DFT results

Formula & Case & Method & Remark & Reaction energy per molecule (from the uncoated surface and the gas, negative if favourable) [eV] \\
\hline
pristine tetragonal W$_2$N (001), isostructural with β-Mo$_2$N & ordered monolayer of the thiol C10H5F17S (R-SH → RS* + ½ H2, R = 1H,1H,2H,2H-perfluorodecyl), surface density 2.18 molecules per nm², 2 in each cell & r2SCAN+rVV10 on rev-vdW-DF2 geometries & not checked against measurements; the uncoated surface has a lower, rebuilt form & -3.17 \\